{"formula": "a free-standing (011) film of 8 cation layers cut from polar orthorhombic (Pca21) HfO2", "case": "polar axis c, with 2 × (OH⁻ added on the positive face and H⁺ added on the negative face) per 37 Å² cell", "xc": "r2SCAN+rVV10", "remark": "the same calculation in HSE06 missed its lab check; it may have no barrier to the lower form; sensitive to the arrangement of H; only metastable; the k-mesh can miss a band edge", "ionisation energy (from the bulk band edge, polarization's positive face) [eV]": 6.14, "ionisation energy (from the bulk band edge, polarization's negative face) [eV]": 5.43}